Calculated properties

## tetragonal Ca5Mg4Y (P4/mmm)
HSE06 results
density of states within about 0.2 eV of the Fermi level: 0.828 states/eV per atom

## rhombohedral Rh3SiY2 (R-3m)
LDA results
density of states within about 0.4 eV of the Fermi level: 0.508 states/eV per atom